DFT results

A surface Mg atom (bonded to 5 O; 2.2 Å below the adsorbate-free surface's top heavy atom) beside intact adsorbed SiCl4 on bare MgO(100) (coverage 0.71 per nm²) was studied in HSE06 ΔSCF on r2SCAN+rVV10 geometries (remark: its lab check passed, but had no case like this; a bond of the surface opens), where its Mg 2p3/2 relative binding energy (substrate line set to zero) equals 0.50 eV.